Q: What does PET-MAD corrected by r2SCAN+U, by classical dynamics give for Ga2 Ni4 O17 Sr6 (#5) (remark: an upper limit)?
A: The log₁₀ D_tr of O (or upper bound) at 1200 K for a vacancy fraction of 2% on its sublattice (classical MD, DFT-corrected potential) is -7.08 cm²/s and the log₁₀ σ_O (ionic, 1200 K, 2% of O sites vacant, value or upper limit) is -1.69 log₁₀ of S/cm.